Within SevenNet-0 (machine-learned potential), neutral fluorine at an interstitial site (F_i) in ferroelectric LiNbO3 (R3c) (40 atoms per supercell, pure elements as reference) is found to have a defect formation energy of 0.3 eV.
Within DFT (r2SCAN), a neutral vanadium vacancy defect (Va_V) in CaCo3V4O12 (Im-3) (40 atoms per supercell, pure elements as reference) (remark: doubtful) is found to have a defect formation energy of 5.3 eV.
Neutral antisite lithium on the uranium sublattice (Li_U) in Li2UN2 (P-3m1) (30 atoms per supercell, pure elements as reference) was studied in hybrid DFT (HSE06) (remark: doubtful: it includes the strain energy of another functional's geometry), where its defect formation energy equals 1.0 eV.
A neutral hafnium vacancy defect (Vac_Hf) (site 2 of 3) in Hf3Se2Te4 (P3m1) (36 atoms per supercell, pure elements as reference) was studied in PET-MAD-S 1.6 (machine-learned potential) (remark: doubtful: it includes the strain energy of another functional's geometry), where its defect formation energy equals 5.1 eV.
A neutral Sn-on-Ge antisite (site 3 of 3) in SnGe3Si12 (Cm) (48-atom cell, from the pure elements) was studied in DFT (r2SCAN), where its defect formation energy equals 0.5 eV.
Within DFT (r2SCAN), neutral antisite magnesium on the cadmium sublattice (Mg_Cd) (site 2 of 2) in ordered Mg0.5Cd0.25Zn0.25O (Pm) (32 atoms per supercell, pure elements as reference) (remark: doubtful) is found to have a defect formation energy of -3.5 eV.
Within WC, a neutral Ga vacancy (site 4 of 4) in In3Ga4As7 (P1) (28-atom cell, from the pure elements) (remark: doubtful: it includes the strain energy of another functional's geometry) is found to have a defect formation energy of 3.1 eV.
A neutral tin vacancy defect (Vac_Sn) in SrSn2Te3 (P-3m1) (24 atoms per supercell, pure elements as reference) was studied in DFT (r2SCAN), where its defect formation energy equals 1.3 eV.
Neutral antisite indium on the nickel sublattice (In_Ni) (next to 8 In and 3 Ni) in Ni5AgIn9 (P31m) (30 atoms per supercell, pure elements as reference) was studied in DFT-LDA (remark: doubtful: it includes the strain energy of another functional's geometry), where its defect formation energy equals 1.2 eV.
A neutral Co vacancy (next to 6 Co and 6 Ni) in Co7Ni2 (P-31m) (27-atom cell, Ni-rich) was studied in DFT (PBEsol), where its defect formation energy equals 2.0 eV.
Within DFT (PBEsol), a neutral Sn vacancy (next to 4 Ge) in Sn4Ge3Si3 (Cm) (30-atom cell, from the pure elements) is found to have a defect formation energy of 0.0 eV.
A neutral Ni vacancy in TiPd6Ni (P4/mmm) (32-atom cell, from the pure elements) was studied in DFT (r2SCAN) (remark: doubtful), where its defect formation energy equals 0.2 eV.